Computed values

rhombohedral La3Au2 (R-3c) by r2SCAN meta-GGA => density 8.982 g/cm^3, mean nearest-neighbour distance 2.972 Å, unit-cell edge length a 8.391 Å, unit-cell parameter c 14.75 Å, shortest distance between gold and a neighbouring atom 2.884 Å
tetragonal Ca2Cu3AlPb4 (P-4m2) by r2SCAN meta-GGA => calculated electronic band gap 0.00 eV
In3GaSb4 (I-42m), -1% uniaxial strain along [110] by r2SCAN meta-GGA => unit-cell edge length a 6.423 Å, unit-cell parameter c 25.89 Å, density 5.605 g/cm^3, mean nearest-neighbour distance 2.732 Å, d_min(Sb–first shell) 2.672 Å, longest Sb–X distance (X = first-shell neighbor) 2.840 Å
Ba2PtNiS6 (Fm-3m) by HSE06 hybrid DFT => calculated electronic band gap 0.00 eV
Mo2SSe3 (P3m1), -1.5% biaxial strain in the (0001) plane by GFN1-xTB (tight binding) (remark: doubtful: it relaxed to a cell whose proportions differ from the given one's by over 8%) => lowest zone-centre optic mode frequency (negative when imaginary) 18.30 cm^-1
cubic NbMn4Co (F-43m) by DFT (PBEsol) => formation enthalpy -0.04 eV per atom
orthorhombic NpSb2 (Cmce) by SCAN+rVV10 => average DOS within approximately ±0.4 eV of the Fermi level 2.358 states/eV per atom, electron spin polarization in an energy window around E_F 87.87 %, largest single-site spin moment (m_max) 3.851 μB; vs experiment: ordered moment = 1.9 μB (LaSb2 type, for Np)
orthorhombic YRu2BP (Cmcm) by r2SCAN meta-GGA => elastic Debye temperature θ_D 432.1 K
monoclinic K2Se5 (C2/m), 4 GPa by DFT-LDA => hole conductivity effective mass (directional harmonic mean) 0.339 m_0
orthorhombic Ti2Ru7 (Fmmm), ε_[001] = +1.5%, uniaxial by DFT (PBEsol) => average DOS within approximately ±0.2 eV of the Fermi level 1.262 states/eV per atom, energy difference ΔE with respect to the unstrained lattice 2.310 meV atom⁻¹, σ (uniaxial, tension positive) 3.276 GPa
LiZrIrSi (F-43m) by HSE06 hybrid DFT => calculated minimum direct energy gap 2.805 eV
tetragonal Ga4NPAs2 (P-4m2) by TASK => E_onset (α = 10 μm⁻¹) 2.240 eV, reflectance (589 nm) 28.71 %, real refractive index (589 nm) 3.269, extinction coefficient at 589 nm 0.344, real refractive index (193 nm) 2.201, extinction coefficient at 193 nm 2.702
monoclinic ScVTa2O8 (P2), (001) in-plane biaxial strain of +3%, no out-of-plane cell relaxation by HSE06 hybrid DFT => largest single-site spin moment (m_max) 1.870 μB
rhombohedral Y3Pd2Ga7 (R-3m) by DFT (PBEsol) => average DOS within approximately ±0.4 eV of the Fermi level 0.439 states/eV per atom
trigonal CuAlW2O8 (P-3m1) by DFT-LDA (remark: doubtful: it includes the strain energy of another functional's geometry) => formation enthalpy -2.26 eV per atom
Hf2VSi2 (P4/mbm) by SCAN+rVV10 => average DOS within approximately ±0.2 eV of the Fermi level 0.461 states/eV per atom